r2SCAN meta-GGA run on orthorhombic Mn1 Pt2 (space group Immm, #71), constrained to the VPt2 lattice finished: computed band gap = 0.00 eV